Simulation summary

Calculations on a 180° ferroelectric domain wall lying in the (31-40) plane of wurtzite ZnS (kinked IDB*, kink spacing 3½ cells, migrating by kink motion, -2% biaxial strain perpendicular to the polar axis) with r2SCAN meta-GGA (remark: not checked against measurements) yield a DW energy of 202.9 mJ/m², an areal energy barrier for rigid domain-wall motion by one step of 73.5 mJ/m² and a ΔP across the domain wall of 134.4 μC cm⁻².
Calculations on the 180° polarization domain wall on the (010) plane of orthorhombic ZrO2 (space group No. 29, Pca2_1) (with the tetragonal pattern reversed and the polar layers shifted by half a cell, strained across the polar axis by +3% along a and 0% along b) with r2SCAN meta-GGA (remark: not checked against measurements; the cell's two walls may interact) yield a DW energy of 284 mJ/m² and an Eb for whole-wall migration by one step, oxygen staying within its cation tetrahedron of 541.5 mJ/m².
Calculations on the 180° domain wall on (31-40) in wurtzite GaN (an IDB* with a kink every 3½ cells, whose step moves those kinks, at -4% biaxial strain across the polar axis) with LDA on r2SCAN+rVV10 geometries (remark: not checked against measurements) yield a DW energy of 487.1 mJ/m² and an areal energy barrier for rigid domain-wall motion by one step of 225.4 mJ/m².
With r2SCAN on r2SCAN+rVV10 geometries, we obtain for a 180° ferroelectric domain wall lying in the (10-10) plane of wurtzite Al0.583Lu0.417N (zigzag-type IDB*, one random solid-solution snapshot, N = 216 sites) (remark: not checked against measurements) a DW energy of 162 mJ/m² and a mean areal energy barrier for flat-wall motion over one step of 283 mJ/m².